## weberite-type La3TaO7
r²SCAN results
formation energy: -3.65 eV per atom

## GaSi2As (I-42d, tetragonal)
r2SCAN+rVV10 results
formation energy: 0.00 eV per atom

## BaDy2O4 (Pnma)
PBE0 results
formation energy: -3.43 eV per atom

## Mg3In2Se6 (C2/m, monoclinic)
r²SCAN results
formation energy: -1.05 eV per atom

## Li2BaTe2 (I4/mmm)
r2SCAN+rVV10 results
formation energy: -1.52 eV per atom

## Ca6TeS5 (C2/m, monoclinic)
HSE results
formation energy: -2.21 eV per atom

## HfMn (Fd-3m, cubic)
r²SCAN results
formation energy: -0.13 eV per atom

## Pd8Te (I4/mmm)
r²SCAN results
formation energy: -0.13 eV per atom

## Cu2MgSiTe3Se (Cm)
r2SCAN+rVV10 results
formation energy: -0.38 eV per atom

## YBO3 (R-3c, rhombohedral)
HSE results
formation energy: -3.24 eV per atom

## Ag2MgSnS4 (P-42m)
r²SCAN results
formation energy: -0.65 eV per atom

## LaIrGeO (P4/nmm, tetragonal)
r²SCAN results
formation energy: -2.00 eV per atom